Relaxed structures from a DFT study of these cases:
- C on O's site with added H near the interface of amorphous Al2O3 on amorphous In3GaZn2O8
- C on O's site near the interface of amorphous Al2O3 on amorphous In3GaZn2O8

They can include metastable forms and reference structures, such as a clean host or a free molecule. Learned potentials proposed many of the starting structures, and made any amorphous part.

A periodic cell (Al52CGa10HIn30O157Zn20, charge +2, net moment 1 μB), relaxed in HSE06:
271
Lattice="11 0 0 0 11 0 0 0 26.1985" pbc="T T T"
O 0.29 10.072 0.217
O 7.529 9.476 0.254
In 8.228 3.508 0.422
O 5.522 7.197 0.607
In 2.582 3.771 0.671
Zn 6.882 0.223 0.792
Zn 3.557 0.361 0.757
O 9.245 5.156 1.011
Ga 5.74 5.322 1.042
In 3.455 7.48 1.085
O 1.305 7.727 1.127
In 9.376 9.107 1.081
O 5.997 3.188 1.151
O 3.876 5.232 1.427
In 0.096 6.023 1.391
Zn 0.06 2.42 1.613
O 9.191 2.249 1.733
O 3.263 9.69 1.734
O 3.301 2.038 1.931
Zn 1.329 9.718 1.941
O 1.065 3.967 2.274
O 9.487 7.486 2.382
O 5.858 0.121 2.452
O 0.873 0.81 2.599
O 8.88 10.491 2.632
Zn 8.481 5.726 2.705
In 5.357 2.125 2.784
O 6.537 5.68 2.755
O 3.949 7.291 3.133
Zn 4.166 5.185 3.421
Ga 10.352 0.103 3.535
Ga 2.362 1.538 3.496
In 4.312 9.473 3.536
Zn 8.91 2.696 3.568
O 0.607 6.5 3.593
O 0.267 9.444 3.627
O 7.181 1.954 3.95
O 9.473 4.495 4.004
Ga 10.243 7.733 4.085
O 4.74 3.502 4.213
O 6.166 8.965 4.227
In 7.298 10.716 4.174
O 3.556 0.356 4.3
In 0.678 4.445 4.302
Zn 2.358 7.111 4.273
In 6.467 6.935 4.559
O 10.072 1.478 4.69
O 2.689 5.275 4.829
O 1.789 2.567 4.93
O 8.577 7.144 4.977
O 3.003 8.706 5.219
Zn 1.244 9.489 5.334
In 6.35 2.861 5.62
O 6.89 4.963 5.67
O 8.846 10.198 5.662
O 10.903 8.086 5.863
O 6.387 0.529 6.034
In 8.986 5.017 6.005
Zn 4.357 0.492 6.052
In 3.156 3.856 6.169
O 5.218 6.954 6.246
O 0.127 4.806 6.303
In 9.22 1.029 6.574
Zn 1.202 1.582 6.578
O 4.535 2.377 6.633
O 8.197 2.926 6.761
In 8.954 8.421 6.833
O 1.279 10.64 6.832
Zn 0.419 6.556 7.023
In 3.93 8.269 7.093
Zn 5.87 5.465 7.255
O 9.366 6.425 7.577
O 4.352 10.324 7.663
O 10.701 1.77 7.77
O 2.13 2.88 7.808
O 1.842 7.718 7.853
O 7.2 8.773 7.911
O 4.193 4.707 8.044
In 6.502 10.781 8.02
Ga 0.972 9.416 8.139
O 8.39 0.625 8.555
In 4.027 2.548 8.694
O 10.26 9.023 8.677
In 7.749 2.828 8.805
O 6.848 4.83 8.891
O 5.943 1.718 8.969
In 0.386 3.084 9.133
Zn 8.586 5.749 9.173
O 4.381 7.995 9.171
O 9.473 4.005 9.66
Zn 2.283 7.479 9.797
In 6.562 8.158 9.764
O 1.874 9.699 9.758
In 4.006 10.111 9.848
In 4.81 5.292 9.956
O 3.244 1.188 10.167
O 6.126 10.173 10.193
Ga 10.174 8.136 10.342
In 9.232 0.33 10.415
O 8.514 7.278 10.404
Zn 1.484 0.399 10.547
O 1.664 3.779 10.574
O 4.618 3.357 10.702
O 0.541 6.96 10.695
O 10.938 1.482 10.773
Zn 5.949 1.742 10.949
O 7.955 2 10.924
O 6.007 6.561 11.028
O 3.199 6.275 11.057
O 9.897 9.644 11.424
Ga 3.014 2.827 11.518
In 8.905 3.658 11.67
In 1.442 5.391 11.944
O 3.89 9.431 11.878
Zn 7.807 6.879 12.27
In 4.53 7.431 12.267
O 2.012 1.293 12.465
O 5.481 1.155 12.681
O 10.606 3.598 12.745
Zn 5.615 10.236 12.723
O 7.937 4.982 12.831
O 6.306 8.384 12.842
Ga 0.225 1.841 12.923
O 2.834 4.021 12.922
O 10.082 0.493 13.385
Ga 10.009 9.496 13.383
O 8.863 7.98 13.496
C 2.544 0.626 13.563
In 2.577 9.494 13.61
O 0.6 5.702 13.851
O 3.397 7.551 13.936
O 0.646 8.65 13.869
Ga 6.082 1.939 14.213
H 3 1.291 14.29
O 5.793 3.782 14.261
O 7.897 2.401 14.385
Zn 3.957 4.304 14.377
Al 7.585 4.25 14.43
O 0.684 2.528 14.637
Al 10.955 4.18 14.555
In 7.257 8.575 14.696
O 6.387 10.466 14.691
Al 0.674 7.145 14.843
O 9.359 9.901 15.182
In 9.208 1.006 15.327
O 9.335 4.439 15.356
O 7.246 5.707 15.479
O 3.088 9.372 15.699
O 4.039 5.726 15.834
Al 3.625 7.59 15.785
O 5.3 1.554 15.921
O 10.253 7.192 15.92
O 1.92 6.851 16.033
O 5.611 7.67 15.97
O 3.029 3.438 16.178
Al 8.847 6.133 16.206
Al 6.131 0.034 16.328
Al 1.197 2.535 16.382
O 0.676 4.332 16.376
Al 5.709 5.846 16.435
Al 2.339 5.151 16.549
Al 9.832 8.843 16.485
Al 1.98 10.331 16.575
O 8.148 8.124 16.739
O 7.784 0.395 16.849
O 2.021 1.031 16.787
O 10.358 2.052 16.795
Al 4.535 2.824 16.937
O 0.389 9.629 17.007
Al 9.608 3.607 17.272
O 5.663 4.171 17.255
O 5.5 9.793 17.409
Al 6.511 8.199 17.529
O 8.836 5.217 17.729
O 7.956 2.916 17.821
O 3.772 7.713 17.838
O 6.509 6.37 18.044
Al 7.161 4.477 18.189
O 2.369 5.282 18.321
O 2.641 10.228 18.273
Al 7.847 1.257 18.373
O 4.163 2 18.433
Al 4.12 9.325 18.391
O 1.409 2.636 18.619
Al 2.511 1.161 18.715
Al 0.815 9.613 18.782
Al 2.632 6.912 18.923
O 10.229 3.553 19.057
O 6.411 0.624 19.182
Al 1.09 4.366 19.221
O 1.288 7.992 19.207
O 6.759 8.538 19.272
O 10.108 9.128 19.267
O 9.288 0.919 19.351
Al 10.848 1.881 19.395
O 0.799 0.271 19.472
O 0.032 5.777 19.486
Al 7.154 6.814 19.758
O 7.43 4.756 19.927
Al 9.382 5.067 19.876
Al 10.605 7.455 19.943
Al 5.022 1.567 19.985
O 8.878 6.838 20.017
O 4.479 9.365 20.159
Al 6.316 10.008 20.321
Al 9.406 10.397 20.259
O 3.283 0.929 20.408
O 3.4 6.743 20.502
O 1.854 4.293 20.898
O 5.881 6.413 20.93
O 5.85 2.852 20.983
O 7.913 10.243 21.071
O 0.431 1.968 21.15
Al 4.767 7.78 21.306
Al 0.92 0.26 21.437
O 5.494 0.388 21.385
Al 6.081 4.651 21.366
O 2.011 9.852 21.495
Al 3.731 10.515 21.48
O 9.784 4.658 21.578
O 0.057 7.489 21.649
Al 2.912 5.518 21.662
O 10.378 10.463 21.693
O 6.107 8.823 21.96
Al 1.318 3.101 22.098
O 4.316 4.598 22.243
Al 6.463 1.692 22.32
Al 1.627 8.19 22.384
Al 0.025 5.783 22.497
O 3.544 8.271 22.565
O 8.122 2.317 22.686
Al 7.488 9.604 22.665
O 1.799 6.322 22.757
O 7.129 4.866 22.855
O 2.711 2.452 23.025
Al 8.783 4.14 22.964
O 0.557 4.063 23.311
O 3.907 10.925 23.285
O 0.966 0.493 23.359
O 8.926 8.931 23.446
Al 10.389 10.031 23.391
O 6.951 0.106 23.543
Al 4.1 3.414 23.54
O 5.532 2.387 23.7
O 9.723 5.902 23.726
O 0.7 8.872 23.849
Al 2.588 0.883 23.867
O 4.949 6.467 24.08
Al 6.493 5.785 24.248
Al 4.08 7.93 24.203
Al 8.535 1.573 24.261
Al 5.346 10.828 24.333
Al 9.183 7.404 24.395
O 9.795 0.343 24.534
O 9.302 3.372 24.595
O 7.491 7.15 24.825
O 5.324 9.123 24.801
Al 0.039 3.829 24.963
O 3.977 3.389 25.321
O 2.755 8.06 25.333
Al 0.468 0.598 25.357
O 2.28 0.587 25.53
O 7.428 1.796 25.645
Al 5.655 2.583 25.602
O 6.56 4.648 25.604
Al 0.959 8.427 25.61
O 5.143 0.766 25.832
O 0.399 2.311 25.85
O 10.211 7.784 25.767
Al 6.489 8.238 25.809
O 1 4.918 25.968

A periodic cell (Al52CGa10HIn30O157Zn20, charge +1), relaxed in HSE06:
271
Lattice="11 0 0 0 11 0 0 0 26.1985" pbc="T T T"
O 0.334 10.069 0.204
O 7.529 9.475 0.259
In 8.225 3.53 0.435
O 5.495 7.17 0.588
In 2.574 3.741 0.68
Zn 3.605 0.347 0.803
Zn 6.958 0.254 0.828
O 9.248 5.183 0.981
Ga 5.724 5.296 1.052
In 3.437 7.458 1.085
O 1.296 7.709 1.125
In 9.379 9.096 1.096
O 5.997 3.204 1.162
O 3.859 5.215 1.42
In 0.115 5.986 1.429
Zn 0.059 2.372 1.623
O 9.185 2.248 1.702
O 3.275 9.661 1.734
O 3.31 2.034 1.94
Zn 1.339 9.73 1.949
O 1.043 3.948 2.261
O 5.87 0.136 2.433
O 9.475 7.482 2.392
O 0.877 0.766 2.587
O 8.875 10.512 2.573
O 6.556 5.679 2.724
Zn 8.495 5.718 2.705
In 5.356 2.133 2.802
O 3.929 7.26 3.122
Zn 4.143 5.192 3.421
Ga 10.332 0.058 3.548
Ga 2.362 1.501 3.49
Zn 8.895 2.711 3.537
O 0.586 6.473 3.583
O 0.266 9.417 3.625
In 4.291 9.422 3.559
O 7.178 1.967 3.93
O 9.472 4.496 3.989
Ga 10.236 7.715 4.095
In 7.285 10.699 4.145
O 4.754 3.536 4.21
O 6.173 8.926 4.173
O 3.576 0.33 4.276
In 0.674 4.399 4.31
Zn 2.325 7.088 4.263
In 6.482 6.897 4.545
O 10.07 1.5 4.604
O 2.665 5.259 4.807
O 1.806 2.549 4.889
O 8.58 7.132 4.983
O 2.971 8.67 5.192
Zn 1.222 9.465 5.367
O 8.912 10.171 5.534
In 6.378 2.858 5.628
O 6.925 4.964 5.641
O 10.887 8.069 5.875
Zn 4.395 0.45 6.033
O 6.441 0.502 5.99
In 9.002 4.986 6.037
In 3.208 3.852 6.135
O 5.191 6.867 6.179
O 0.116 4.819 6.275
In 9.219 1.037 6.473
Zn 1.272 1.565 6.577
O 4.57 2.338 6.578
O 8.2 2.939 6.742
In 8.943 8.4 6.796
O 1.267 10.619 6.854
Zn 0.42 6.536 7.051
In 3.932 8.176 7.056
Zn 5.939 5.457 7.263
O 4.451 10.168 7.508
O 10.689 1.873 7.579
O 9.404 6.423 7.628
O 2.157 2.927 7.712
O 1.831 7.713 7.832
O 7.248 8.715 7.916
O 4.259 4.687 8.021
In 6.515 10.737 7.988
Ga 1 9.427 8.197
O 8.418 0.548 8.381
In 4.069 2.546 8.642
In 7.852 2.773 8.831
O 10.24 9.184 8.804
O 6.031 1.722 8.931
O 6.896 4.832 8.886
In 0.425 3.015 9.087
O 4.453 7.903 9.134
Zn 8.709 5.597 9.239
O 3.252 0.903 9.504
O 9.503 3.836 9.686
In 4.037 10.021 9.748
Zn 2.328 7.485 9.788
In 6.619 8.101 9.8
O 1.881 9.565 9.817
In 4.874 5.246 9.959
In 9.399 0.093 10.125
O 6.149 10.123 10.123
Ga 10.182 8.085 10.344
O 10.977 1.344 10.442
O 1.824 3.781 10.402
O 8.551 7.195 10.411
Zn 1.637 0.453 10.465
O 0.55 6.933 10.595
O 4.647 3.279 10.669
Zn 6.043 1.674 10.908
O 8.069 1.661 10.879
O 3.234 6.267 11.031
O 6.047 6.504 11.107
O 9.853 9.535 11.532
Ga 3.05 2.956 11.552
In 1.38 5.379 11.804
O 3.881 9.433 11.828
In 9.27 2.955 11.873
O 2.718 1.175 11.968
Zn 7.888 6.444 12.166
In 4.51 7.455 12.248
O 10.847 4.019 12.41
O 7.98 4.558 12.622
O 5.531 1.199 12.676
Zn 5.585 10.298 12.676
O 6.26 8.492 12.753
O 2.809 4.136 12.909
C 2.439 0.773 13.287
Ga 9.892 9.056 13.326
O 10.115 1.454 13.514
In 2.551 9.585 13.534
O 8.715 7.63 13.558
O 0.688 5.92 13.819
O 0.62 8.682 13.92
H 3.242 1.089 13.963
Ga 0.875 1.583 14.021
O 3.408 7.61 13.964
Al 10.858 4.415 14.102
Ga 5.919 2.043 14.228
O 5.672 3.888 14.221
Al 7.525 4.256 14.299
Zn 3.887 4.533 14.33
O 7.694 2.466 14.553
In 7.074 8.504 14.621
O 6.33 10.458 14.703
O 0.86 3.23 14.857
Al 0.702 7.218 14.925
O 9.388 9.992 14.887
O 9.376 4.613 15.033
In 9.091 1.125 15.297
O 7.205 5.729 15.393
O 2.9 9.371 15.691
Al 3.562 7.632 15.806
O 1.467 0.991 15.898
O 3.991 5.727 15.904
O 10.182 7.298 15.904
O 5.216 1.588 15.971
Al 8.9 6.048 15.987
O 5.527 7.679 15.989
O 1.875 6.825 16.148
Al 6.127 0.077 16.305
Al 9.692 8.972 16.316
Al 5.703 5.854 16.424
O 2.928 3.436 16.451
Al 1.784 10.416 16.455
Al 1.118 2.655 16.561
O 8.019 8.433 16.645
Al 2.324 5.159 16.713
O 10.282 2.138 16.762
O 7.788 0.422 16.853
Al 4.501 2.851 17.042
O 0.215 9.708 17.034
O 0.583 4.365 17.168
O 5.675 4.182 17.276
O 5.457 9.871 17.4
Al 9.725 3.651 17.453
Al 6.46 8.283 17.51
O 8.825 5.211 17.568
O 3.694 7.875 17.846
O 8.004 2.932 17.933
O 6.535 6.42 18.002
O 2.624 10.58 18.079
Al 7.204 4.495 18.154
Al 4.029 9.507 18.333
Al 7.872 1.264 18.394
O 2.481 5.373 18.462
O 4.143 2.006 18.559
O 1.376 2.407 18.556
Al 0.624 9.647 18.777
Al 2.547 1.16 19.036
Al 2.621 7.036 18.953
Al 1.01 4.452 19.053
O 6.432 0.637 19.211
O 10.239 3.535 19.232
O 1.258 8.097 19.216
O 6.728 8.568 19.266
O 9.303 0.906 19.397
O 10.024 9.14 19.385
Al 10.851 1.85 19.514
O 10.972 5.832 19.501
O 0.793 0.2 19.626
Al 7.132 6.844 19.722
O 7.448 4.791 19.905
Al 9.367 5.09 19.996
Al 10.555 7.486 19.993
Al 5.078 1.574 20.064
O 8.839 6.854 20.079
O 4.423 9.454 20.121
Al 6.298 10.026 20.315
Al 9.386 10.423 20.367
O 3.369 6.832 20.533
O 3.304 0.954 20.606
O 1.812 4.29 20.83
O 5.86 6.422 20.894
O 5.903 2.863 21.021
O 7.879 10.252 21.117
O 0.459 1.947 21.226
Al 4.751 7.79 21.295
O 5.523 0.393 21.43
Al 6.088 4.671 21.357
Al 0.902 0.239 21.591
Al 2.887 5.51 21.59
O 2.002 9.853 21.591
Al 3.741 10.465 21.591
O 9.78 4.675 21.654
O 0.046 7.494 21.688
O 10.335 10.49 21.818
O 6.066 8.835 21.939
Al 1.341 3.141 22.096
O 4.306 4.609 22.188
Al 6.484 1.692 22.375
Al 1.626 8.197 22.412
Al 0.037 5.792 22.55
O 3.568 8.338 22.579
O 8.142 2.316 22.727
O 1.824 6.327 22.74
Al 7.433 9.601 22.691
O 7.13 4.887 22.854
O 2.731 2.506 23.039
Al 8.773 4.144 23.015
O 0.584 4.088 23.327
O 1.018 0.535 23.447
O 3.931 10.958 23.354
Al 4.118 3.471 23.542
O 8.856 8.892 23.477
Al 10.309 9.963 23.48
O 6.94 0.102 23.581
O 5.547 2.437 23.714
O 9.733 5.896 23.783
Al 2.642 0.965 23.93
O 0.675 8.861 23.872
O 4.928 6.45 24.039
Al 4.085 7.926 24.21
Al 8.575 1.588 24.304
Al 6.47 5.78 24.255
Al 9.15 7.379 24.443
Al 5.358 10.824 24.397
O 9.8 0.326 24.576
O 9.324 3.374 24.616
O 5.335 9.107 24.811
O 7.466 7.123 24.864
Al 0.06 3.838 24.98
O 3.976 3.405 25.322
O 2.749 8.051 25.324
Al 0.518 0.596 25.354
O 2.329 0.641 25.587
Al 5.662 2.608 25.611
O 6.538 4.623 25.586
Al 0.956 8.425 25.631
O 7.442 1.808 25.657
O 10.191 7.816 25.774
Al 6.485 8.234 25.847
O 5.165 0.79 25.859
O 0.414 2.312 25.851
O 1.019 4.928 25.972

A periodic cell (Al52CGa10HIn30O157Zn20, charge +1), relaxed in HSE06:
271
Lattice="11 0 0 0 11 0 0 0 26.1985" pbc="T T T"
O 0.31 10.07 0.211
O 7.524 9.475 0.261
In 8.223 3.521 0.416
O 5.503 7.177 0.59
In 2.568 3.747 0.676
Zn 6.91 0.242 0.8
Zn 3.585 0.346 0.784
O 9.24 5.171 0.991
Ga 5.726 5.303 1.043
In 3.441 7.463 1.089
O 1.295 7.721 1.138
In 9.372 9.097 1.093
O 5.987 3.205 1.152
O 3.86 5.218 1.42
In 0.097 6.008 1.414
Zn 0.053 2.38 1.622
O 9.179 2.245 1.704
O 3.27 9.669 1.739
O 3.306 2.028 1.941
Zn 1.333 9.722 1.951
O 1.049 3.941 2.268
O 5.863 0.131 2.437
O 9.468 7.482 2.4
O 0.872 0.77 2.592
O 8.88 10.497 2.599
O 6.546 5.676 2.733
Zn 8.488 5.71 2.706
In 5.357 2.132 2.792
O 3.93 7.263 3.128
Zn 4.149 5.186 3.419
Ga 2.361 1.501 3.494
Zn 8.896 2.7 3.538
Ga 10.341 0.061 3.551
O 0.583 6.474 3.587
O 0.271 9.418 3.642
In 4.291 9.426 3.558
O 7.177 1.959 3.933
O 9.468 4.487 3.994
Ga 10.236 7.717 4.1
In 7.289 10.695 4.146
O 4.751 3.524 4.21
O 6.168 8.927 4.19
O 3.554 0.317 4.293
In 0.672 4.402 4.301
Zn 2.324 7.086 4.261
In 6.483 6.897 4.55
O 10.067 1.489 4.628
O 2.668 5.256 4.812
O 1.798 2.541 4.907
O 8.582 7.125 4.998
O 2.972 8.659 5.209
Zn 1.23 9.469 5.376
In 6.372 2.844 5.629
O 8.896 10.162 5.569
O 6.924 4.948 5.65
O 10.894 8.064 5.887
Zn 4.386 0.437 6.041
O 6.428 0.499 5.991
In 9.002 4.981 6.034
In 3.191 3.842 6.138
O 5.204 6.861 6.195
O 0.118 4.806 6.274
In 9.225 1.024 6.498
Zn 1.252 1.571 6.598
O 4.553 2.333 6.576
O 8.2 2.924 6.759
In 8.951 8.39 6.814
O 1.258 10.617 6.876
Zn 0.423 6.522 7.046
In 3.935 8.162 7.065
Zn 5.943 5.442 7.269
O 4.448 10.154 7.523
O 10.68 1.871 7.634
O 9.407 6.402 7.638
O 2.151 2.921 7.748
O 1.835 7.685 7.855
O 7.244 8.701 7.92
O 4.26 4.684 8.032
In 6.524 10.725 7.977
Ga 1.003 9.402 8.202
O 8.434 0.515 8.406
In 4.078 2.542 8.64
In 7.844 2.776 8.836
O 10.257 9.139 8.81
O 6.027 1.705 8.898
O 6.904 4.821 8.901
In 0.429 3.002 9.139
O 4.459 7.887 9.155
Zn 8.706 5.604 9.253
O 3.312 0.899 9.559
O 9.51 3.852 9.773
Zn 2.297 7.452 9.81
In 6.619 8.102 9.802
O 1.897 9.541 9.823
In 4.049 9.991 9.762
In 4.87 5.253 9.965
O 6.153 10.131 10.131
In 9.403 0.129 10.174
O 8.543 7.203 10.423
Ga 10.185 8.077 10.367
Zn 1.69 0.428 10.467
O 0.034 1.321 10.509
O 1.811 3.773 10.469
O 4.659 3.28 10.664
O 0.528 6.887 10.66
O 8.03 1.702 10.82
Zn 6.015 1.56 10.864
O 3.224 6.259 11.058
O 6.032 6.511 11.117
O 9.856 9.545 11.53
Ga 3.099 2.946 11.578
In 9.113 3.05 11.887
In 1.403 5.34 11.863
O 3.871 9.471 11.881
O 2.742 1.171 12.013
Zn 7.834 6.546 12.195
In 4.491 7.469 12.271
O 10.957 3.641 12.578
O 5.547 1.195 12.67
O 8.034 4.658 12.695
Zn 5.575 10.289 12.747
O 6.263 8.466 12.769
O 2.805 4.098 12.958
C 2.179 0.815 13.274
O 9.771 1.371 13.317
Ga 9.898 9.098 13.334
Ga 0.526 1.834 13.365
In 2.485 9.624 13.54
O 8.726 7.677 13.566
O 0.638 5.808 13.834
O 0.618 8.604 13.842
O 3.363 7.63 13.959
H 2.786 1.235 14.087
Ga 5.927 2.069 14.206
O 5.67 3.918 14.181
Al 10.876 4.305 14.245
Al 7.503 4.287 14.348
Zn 3.858 4.474 14.426
O 7.681 2.514 14.603
In 7.093 8.504 14.644
O 6.335 10.447 14.706
O 0.76 2.943 14.867
Al 0.692 7.18 14.887
O 9.474 10.021 14.919
O 9.388 4.569 15.13
In 9.083 1.131 15.299
O 7.228 5.765 15.404
O 2.953 9.423 15.665
Al 3.576 7.652 15.795
O 5.21 1.598 15.916
O 4.013 5.793 15.902
O 10.199 7.292 15.895
Al 8.915 6.057 16.037
O 5.561 7.716 15.984
O 1.875 6.848 16.113
Al 6.099 0.083 16.305
O 2.963 3.535 16.317
Al 9.758 8.981 16.344
Al 5.712 5.897 16.439
Al 1.149 2.64 16.588
Al 1.909 10.395 16.597
Al 2.327 5.205 16.714
O 8.07 8.446 16.654
O 7.765 0.424 16.838
O 1.98 1.091 16.778
O 10.316 2.069 16.799
Al 4.501 2.877 16.973
O 0.292 9.716 17.019
O 0.59 4.359 17.078
O 5.682 4.207 17.238
Al 9.716 3.63 17.422
O 5.45 9.867 17.413
Al 6.509 8.304 17.515
O 8.828 5.21 17.596
O 7.987 2.924 17.875
O 3.739 7.795 17.852
O 6.552 6.443 18.001
Al 7.202 4.488 18.15
O 2.596 10.277 18.279
Al 7.858 1.264 18.385
Al 4.095 9.396 18.415
O 4.153 2.025 18.46
O 2.482 5.35 18.459
O 1.381 2.588 18.722
Al 2.505 1.163 18.769
Al 0.738 9.636 18.797
Al 2.645 6.997 18.983
Al 1.03 4.417 19.081
O 6.416 0.637 19.2
O 10.172 3.537 19.206
O 1.262 8.03 19.217
O 6.752 8.584 19.27
O 10.079 9.136 19.342
O 9.279 0.917 19.394
Al 10.833 1.883 19.524
O 10.974 5.803 19.475
O 0.766 0.257 19.56
Al 7.141 6.848 19.729
O 7.432 4.788 19.898
Al 5.028 1.579 20.001
Al 9.367 5.082 19.973
Al 10.581 7.468 19.965
O 8.851 6.852 20.062
O 4.473 9.396 20.179
Al 6.314 10.034 20.337
Al 9.4 10.409 20.317
O 3.298 0.928 20.431
O 3.382 6.819 20.565
O 1.791 4.336 20.884
O 5.868 6.431 20.902
O 5.861 2.871 20.986
O 7.9 10.259 21.109
O 0.41 1.953 21.252
Al 6.075 4.673 21.35
Al 4.767 7.797 21.344
O 5.501 0.407 21.41
Al 0.901 0.249 21.516
O 2.005 9.863 21.542
Al 3.727 10.517 21.518
O 9.779 4.675 21.644
Al 2.884 5.525 21.645
O 0.067 7.477 21.667
O 10.354 10.468 21.766
O 6.105 8.83 21.981
Al 1.32 3.142 22.096
O 4.3 4.607 22.217
Al 6.461 1.712 22.33
Al 1.633 8.194 22.408
Al 0.042 5.789 22.544
O 3.551 8.33 22.597
O 8.119 2.325 22.704
Al 7.478 9.611 22.693
O 7.123 4.883 22.846
O 1.821 6.338 22.791
O 2.708 2.466 23.02
Al 8.768 4.141 23
O 0.579 4.085 23.339
O 3.915 10.955 23.312
O 0.98 0.479 23.43
Al 10.365 10.008 23.45
Al 4.094 3.436 23.532
O 8.904 8.919 23.48
O 6.955 0.114 23.573
O 5.53 2.415 23.699
O 9.735 5.904 23.775
Al 2.604 0.918 23.904
O 0.685 8.853 23.87
O 4.943 6.48 24.041
Al 6.478 5.79 24.244
Al 4.077 7.941 24.221
Al 8.527 1.563 24.274
Al 9.17 7.397 24.43
Al 5.349 10.835 24.357
O 9.786 0.34 24.566
O 9.305 3.371 24.607
O 7.478 7.14 24.846
O 5.322 9.129 24.82
Al 0.04 3.841 24.981
O 3.964 3.398 25.313
O 2.75 8.057 25.345
Al 0.488 0.601 25.362
O 2.304 0.623 25.569
O 7.421 1.807 25.649
Al 5.649 2.604 25.6
O 6.537 4.634 25.582
Al 0.955 8.425 25.63
O 5.147 0.785 25.84
O 10.199 7.796 25.789
Al 6.482 8.238 25.829
O 0.407 2.317 25.855
O 1.002 4.928 25.982
